Computed values

1. Bi2In2Cu (C2/c), Ag substituting for In (Ag_In), 1 in 12: DFT (PBEsol) (remark: doubtful) substitution energy E_sub 0.33 eV